With hybrid DFT (HSE06), we obtain for the (110) surface of Ti2Pd2GaBi (I-42d) (8.6 Å film) an ionization energy of 4.2 eV.
Calculations on a two-dimensional (2D) nanosheet of SnPt₃S₈ (P2/m, No. 10) (3 ML) with HLE17 yield an ionization energy of 7.6 eV.
With DFT-PBEsol, we obtain for MgLa₂O₄ (110) (Cmce, No. 64) (film thickness 10.0 Å) an ionization energy of 4.8 eV.
Calculations on a sheet of InSbTe3 (Pnma) (3 layers) with HSE06+D3(BJ) yield an ionization energy of 5.2 eV.
Calculations on a two-dimensional (2D) nanosheet of HgGaTeI (P3m1, No. 156) (1L) with r2SCAN+D3(BJ) (remark: doubtful) yield an ionization energy of 5.7 eV.
Calculations on Cs₂MoOCl₅ (100) (I4mm, No. 107) (film thickness 3.6 Å) with DFT-PBEsol yield an ionization energy of 5.2 eV.
With DFT (r2SCAN), we obtain for In₃Al₂N₃P₂ (010) (Cm, No. 8) (film thickness 5.4 Å) an ionization energy of 5.1 eV.
With hybrid DFT (HSE06), we obtain for F substituting for O (site 2 of 2) in a sheet of CoSb2O3Br2 (1 in 12) (remark: not the ground state) an ionization energy of 4.3 eV.
With DFT (LDA), we obtain for CdIn₄As₄Se (112̄0) (R3m, No. 160) (film thickness 8.6 Å) an ionization energy of 5.2 eV.
With PBEsol+D3(BJ), we obtain for Mg₂AgAlS₄ (100) (I4̄2m, No. 121) (film thickness 5.7 Å) an ionization energy of 5.9 eV.
With DFT (r2SCAN), we obtain for perovskite YScO₃ (001) (film thickness 5.4 Å) an ionization energy of 6.0 eV.
Calculations on ordered Sc₀.₅Al₀.₅N (001) (P4/nmm, No. 129) (film thickness 8.4 Å) with HSEsol yield an ionization energy of 3.7 eV.
With DFT (LDA), we obtain for Cd₃S₂Se (101̄0) (P6₃mc, No. 186) (film thickness 7.3 Å) an ionization energy of 6.0 eV.
With HISS, we obtain for Bi_{Sn} (next to 4 S and 2 Te) in a sheet of ordered SnS₁.₅Te₀.₅ (site fraction 1/12) an ionization energy of 6.4 eV.
Calculations on ordered PbS₀.₂₅Se₀.₅Te₀.₂₅ (110) (P4/mmm, No. 123) (film thickness 15.4 Å) with hybrid DFT (HSE06) yield an ionization energy of 4.5 eV.
With rVV10, we obtain for a sheet of In2Te5 (C2/m) (1 layer) an ionization energy of 5.1 eV.
With TASK, we obtain for Pb₄CdS₃Se₂ (100) (I4mm, No. 107) (film thickness 4.2 Å) an ionization energy of 5.2 eV.
With HSE06+D3, we obtain for a two-dimensional (2D) nanosheet of CuBiSeTe (R3̄m, No. 166) (2 ML) an ionization energy of 5.4 eV.
Calculations on a two-dimensional (2D) nanosheet of TiSnPtSe₆ (P312, No. 149) (2 ML) with DFT (LDA) yield an ionization energy of 5.9 eV.
With hybrid DFT (HSE06), we obtain for ordered GaP₀.₈Sb₀.₂ (010) (Cm, No. 8) (film thickness 5.9 Å) an ionization energy of 5.6 eV.
Calculations on the (010) surface of Pb4SnSe2Te3 (Imm2) (12.6 Å film) with DFT-PBEsol yield an ionization energy of 4.4 eV.
Calculations on HgGeSe (010) (P2₁/m, No. 11) (film thickness 9.9 Å) with HISS+SOC yield an ionization energy of 4.5 eV.
With HSEsol, we obtain for a film, in (110) orientation, of ScCuSe₂ (slab thickness of about 11 Å, indexed in the ordered cell, Se atoms nearest the surface replaced with Te) an ionization energy of 5.6 eV.
Calculations on ordered Cd₀.₂₅Zn₀.₇₅S₀.₅Se₀.₅ (010) (Cm, No. 8) (film thickness 5.9 Å) with SOGGA yield an ionization energy of 5.7 eV.